compound & symmetry & system & functional & nearest-neighbour Pd–As distance, charge state +1 [angstrom] & displacement of Pd from the lattice site in charge state +1 [angstrom] & nearest-neighbour Pd–As distance, charge state 0 [angstrom] & displacement of Pd from the lattice site in charge state 0 [angstrom] & nearest-neighbour Pd–As distance, charge state -1 [angstrom] & displacement of Pd from the lattice site in charge state -1 [angstrom] \\
\hline
zinc-blende aluminium arsenide & F-43m, #216 & palladium at the aluminum position (Pd$_{\mathrm{Al}}$) & DD-RSH-CAM & 2.42 & 0.24 & 2.45 & 0.11 & 2.44 & 0.19 \\